{"formula": "Si-Si bond-cleavage reaction of SiH2(NH2)-SiH3 with HF2⁻ in aqueous medium (Si-rich silicon nitride cluster model)", "case": "associative attack at 1 molar etchant, with 3 more water molecules included explicitly", "xc": "r²SCAN-D4/SMD//B3LYP-D4", "remark": "this method missed its lab check", "Gibbs free energy change ΔG from the free reactants to the 3rd intermediate (bond broken, central atom bearing a new group) at 25 °C [kJ mol⁻¹]": -2.9, "ΔG‡ of TS4 (H transfer) measured from the separated reactants at 25 °C [kJ mol⁻¹]": 2.2, "relative Gibbs energy of the post-reaction complex (25 °C, separated reactants as zero) [kJ mol⁻¹]": -123.2}